First-principles data

Task: estimate the PBEsol ΔSCF on r2SCAN geometries result for a complex of an Y atom occupying a Zr lattice site and a F atom occupying an O lattice site in monoclinic zirconium(IV) oxide [P2_1/c] (charge 0, on the O site with 3 Zr at 2.05 to 2.16 Å, atom: Y with 6 O at 2.16 to 2.34 Å and 1 F at 2.24 Å, part of the defect) (remark: such values missed their lab check, which had only other elements).
Answer: core-level Y 3d binding-energy shift (relative to Y on Zr's site at charge -1) 0.47 eV

Q: What does DFT (PBEsol) give for the band of the Si-O stretch of OH bonded to Si (mixed with the motion of the slab's own bonds; 4 modes per cell) at the reacting site before the step O-H* + SiH3(NiPr2) → O-SiH3* + HNiPr2 on a-SiO2 with 4.1 surface OH sites per nm² (computational cell 1.5 nm² in area) (remark: one small patch, and a learned potential made the glass)?
A: The mean length of the stretching bonds is 1.628 Å.

Task: estimate the r2SCAN meta-GGA result for Mn substituting for Al at the coincidence interface of Al-terminated θ-CuAl2(001) with Ti(0001) (Al-site substitution 1.3 Å from the interfacial plane, one impurity atom per 1.08 nm², supercell of 3:15 surface unit cells, 15° in-plane rotation, 0.1% and -3.6% strain applied to Ti) (remark: not checked against measurements; an idealized interface, with no sites tried inside the Ti; the partner has distorted; the host has moments that may be an artifact; the interface was relaxed in a higher electronic state).
Answer: segregation energy from a substitutional site in bulk CuAl2 (negative if bound) -0.16 eV

Q: What does r2SCAN+rVV10//rev-vdW-DF2 give for SiI3N(C(CH3)(NCH3))(CH3)* → SiI2N(C(CH3)(NCH3))(CH3)* + I* on the Co/Si-terminated CoSi2(110) surface (remark: the same calculation in rev-vdW-DF2 missed its lab check; a lower, chelated state may have been missed; the saddle has no imaginary mode on a rigid slab; DFT didn't follow the whole path)?
A: The activation barrier from the adsorbed reactant is 0.01 eV.

Task: estimate the HSE06 hybrid DFT result for N on O's site near the interface of amorphous Al2O3 on amorphous InGaZn4O7 (1.0 Å into the amorphous InGaZn4O7 from interface 1, at a site bonded to 1 Al + 2 Ga + 1 Zn) (remark: one site in one model; a metastable level; the glass itself may hold the carrier; includes a wider rearrangement of the stack; this method missed its lab check; includes rebonding).
Answer: vertical level above valence band of amorphous InGaZn4O7 (charge +1 to +2) -0.18 eV, relaxation energy after the vertical transition (charge +1 to +2) 1.72 eV and mass-weighted displacement ΔQ between the charge states (+2/+1) 10.9 amu^½ Å

Q: What does r2SCAN+rVV10//rev-vdW-DF2 give for Co(CO)3(NO)_ad on the CoSi(100) facet terminated by both Co and Si and already bearing Cl adatoms at an areal density of 6.8 nm⁻² (slab area 1.17 × 10⁻¹⁴ cm² per cell) (remark: the slab's lower magnetic state isn't used; a rough estimate, and no saddle; the path's top lies elsewhere)?
A: The energy to press the molecule through the layer, relative to the gas is 0.56 eV.

Task: estimate the binary-encounter-Bethe (BEB) theory on Hartree-Fock orbitals with an ωB97M-V threshold result for gaseous PH2(NMe2) (name: (dimethylamino)phosphine) (remark: this method missed its lab check).
Answer: peak total electron-impact ionization cross section 11.9 Å²

Task: estimate the r2SCAN on HSE06 geometries result for a complex of a Li atom occupying a Ga lattice site and a F atom occupying an O lattice site in beta-gallium sesquioxide [C2/m] (charge 0, spin 1/2, on the Ga site with 4 O at a mean 1.84 Å and the O site with 3 Ga at a mean 1.91 Å, about C1 symmetry, nucleus: O with 3 Ga at 1.85 to 1.99 Å, 2.54 Å from the atom with the most spin).
Answer: quadrupole coupling eQVzz/h of ¹⁷O 2.90 MHz and net spin on the atom (in its Voronoi cell) 0.152 electrons